ZrHfC₂ (P6̄m2, no. 187)
functional: r²SCAN+rVV10
density of states within about 0.2 eV of the Fermi level: 0.079 states/eV per atom

gamma''-NbNi₃
functional: r²SCAN
density of states within about 0.2 eV of the Fermi level: 0.387 states/eV per atom
mean Fermi velocity: 4.297 10⁵ m/s

MoPdSi2 (P4/mmm)
functional: PBEsol
density of states within about 0.2 eV of the Fermi level: 0.546 states/eV per atom
mean Fermi velocity: 3.928 10⁵ m/s
shear modulus (Hill average): 35.17 GPa
Young's modulus (Hill average): 99.64 GPa
elastic constant C11: 260.9 GPa
elastic constant C12: 198.7 GPa

IrRhPt₂ (P3m1, no. 156), lattice parameters set to IrRhAl₂ values
functional: PBEsol
density of states within about 0.2 eV of the Fermi level: 1.436 states/eV per atom
mean Fermi velocity: 3.243 10⁵ m/s
Drude plasma energy (mean over directions): 6.232 eV
Drude plasma energy (in the basal plane): 6.587 eV
Drude plasma energy (along c): 5.455 eV
resistivity times mean free path, ρλ (mean over directions): 5.367 10⁻¹⁶ Ω m²

Hf2Al (I4/mcm), on the lattice of Hf2Ni
functional: PBEsol
density of states within about 0.2 eV of the Fermi level: 0.876 states/eV per atom
Drude plasma energy (mean over directions): 4.369 eV
Drude plasma energy (in the basal plane): 4.070 eV
Drude plasma energy (along c): 4.912 eV
resistivity times mean free path, ρλ (mean over directions): 10.57 10⁻¹⁶ Ω m²
resistivity times mean free path, ρλ (in the basal plane): 12.16 10⁻¹⁶ Ω m²

C15 ZrMo₂
functional: r²SCAN
density of states within about 0.2 eV of the Fermi level: 0.498 states/eV per atom

NiCu₂In (F4̄3m, no. 216), lattice parameters set to NiCu₂Al values
functional: PBE
density of states within about 0.2 eV of the Fermi level: 0.379 states/eV per atom
mean Fermi velocity: 8.815 10⁵ m/s
largest spin moment on one atom: 0.000 μB

Ti₂Cd (I4/mmm, no. 139), -0.8% biaxial strain parallel to (001)
functional: r²SCAN
density of states within about 0.2 eV of the Fermi level: 0.527 states/eV per atom
mean Fermi velocity: 3.142 10⁵ m/s
Drude plasma energy (mean over directions): 3.465 eV
Drude plasma energy (in the basal plane): 3.636 eV
Drude plasma energy (along c): 3.095 eV
resistivity times mean free path, ρλ (mean over directions): 17.79 10⁻¹⁶ Ω m²

AgSb (P-6m2)
functional: PBE+D3
density of states within about 0.2 eV of the Fermi level: 0.397 states/eV per atom
mean Fermi velocity: 11.55 10⁵ m/s

TiNbMoRh (F4̄3m, no. 216)
functional: LDA
density of states within about 0.2 eV of the Fermi level: 0.521 states/eV per atom
mean Fermi velocity: 3.373 10⁵ m/s

HfZrMo2N4 (P4/mmm)
functional: PBEsol
density of states within about 0.2 eV of the Fermi level: 0.637 states/eV per atom

Y₂C (R3̄m, no. 166), -1.5% strain applied along the [0001] axis
functional: LDA
density of states within about 0.2 eV of the Fermi level: 0.963 states/eV per atom
mean Fermi velocity: 2.225 10⁵ m/s